Simulation summary

a V<sub>3</sub>PO<sub>7</sub>(11-20) slab (R3m) (d<sub>slab</sub> = 12.0 Å) was studied in DFT-PBEsol, where its surface energy equals 1.4 J/m2.